First-principles data

An O atom (bonded to 4 In at 2.14 to 2.35 Å) in amorphous In-Zn mixed oxide with a molar In-to-Zn ratio of 5:1 (defect-free, quenched sample 7) was studied in LAK on r²SCAN geometries (remark: such values missed their lab check; a learned potential made the glass), where its oxygen-17 quadrupolar coupling C_Q equals 3.37 MHz.
Within r²SCAN, an O atom (bonded to 1 In and 2 Ga; to 2 In and 2 Ga without the defect; 1.83 Å from the defect) at an O vacancy (charge +2; the missing O was bonded to 2 In and 2 Ga; nearest metals Ga at 2.2 Å, In at 2.4 Å, In at 2.5 Å, Ga at 3.0 Å and Ga at 3.3 Å) in In-Ga-Zn oxide (amorphous, 2:3:1 metal atomic ratio) (remark: such values missed their lab check; a learned potential made the glass) is found to have an oxygen-17 quadrupolar coupling C_Q of 5.39 MHz and an EFG asymmetry parameter η of 0.48.